Simulation summary

Task: estimate the r²SCAN result for a neutral oxygen vacancy (V<sub>O</sub>) in UCdO<sub>4</sub> in Cmmm, orthorhombic.
Answer: E<sub>f</sub>(V<sub>X</sub>) for the most electronegative element X 3.74 eV and change in total cell magnetization due to one vacancy 2 μB

Q: What does r²SCAN give for a neutral O vacancy in CaUO4 in R-3m?
A: The E<sub>f</sub>(V<sub>X</sub>) for the most electronegative element X is 2.76 eV and the change in total cell magnetization due to one vacancy is 2 μB.

Q: What does r²SCAN give for a neutral platinum vacancy (V<sub>Pt</sub>) in Al<sub>7</sub>Pt<sub>2</sub>Ti in I4/mmm, tetragonal?
A: The E<sub>f</sub>(V<sub>X</sub>) for the most electronegative element X is 3.99 eV and the change in total cell magnetization due to one vacancy is 0.00 μB.